Simulation summary

* (11-20)-oriented Mg3TiRh4 surface (R-3m), 6.5 Å thin film: DFT (r2SCAN) WF 4.3 eV
* In5NP3As (Cm): DFT (r2SCAN) minimum interatomic distance 2.187 Å